Calculated properties

* Ca$_7$Pb$_6$La$_2$Ge$_6$Si$_3$O$_{34}$ (P-6, #174): a fit to the RPA's screening (on r2SCAN's bands) inverse screening length μ 1.31 Å⁻¹
* chalcopyrite MgSiN$_2$ (I-42d, #122): a fit to the RPA's screening (on r2SCAN's bands) inverse screening length μ 1.40 Å⁻¹
* Sr$_2$Hf$_3$O$_8$ (C2/m, #12): a fit to the RPA's screening (on r2SCAN's bands) inverse screening length μ 1.39 Å⁻¹
* Sr$_2$PaP$_3$ (Immm, #71): a fit to the RPA's screening (on r2SCAN's bands) inverse screening length μ 1.25 Å⁻¹